First-principles data

Compound, System, Method, Remark, ΔE_B(O 1s) with respect to the pristine-film O average [eV]
amorphous InGaZnO4 of low density (5.24 g/cm³), "O atom (neighbours Zn at 1.97 Å (which has 4 O), Zn at 1.99 Å (4 O), In at 2.15 Å (4 O), In at 2.20 Å (6 O); 2.56 Å from the defect) at an O vacancy holding one H (charge +1; as H on metal; the missing O was bonded to 2 In and 1 Zn; nearest metals In at 2.0 Å, In at 2.1 Å, Zn at 2.2 Å, Zn at 3.1 Å and Ga at 3.2 Å)", LAK ΔSCF on r2SCAN geometries, "not checked against measurements; a learned potential made the glass; without the cell's charged background, about 0.2 eV higher per unit of positive charge", 0.08